Within r²SCAN, Y4Cu2Ga5 (space group No. 10) is found to have an absorption of a small sphere in water (400 to 700 nm) of 19 μm²/μm³ and an absorption of a small sphere in water (700 to 1350 nm) of 5.7 μm²/μm³.
Ba3Pt3Ga8 (space group No. 71) was studied in r²SCAN, where its electrons per atom (filled shells, Ga 4p) equals 2.3 and its band centre from the Fermi level (filled shells, Ga 4p) equals -3.22 eV.
Within r²SCAN, SrLa2Ta2N6 (space group No. 139) is found to have a formation energy of -1.5 eV/atom.
Ca2YRh9 (space group No. 166) was studied in r²SCAN, where its volume equals 17 Å³/atom.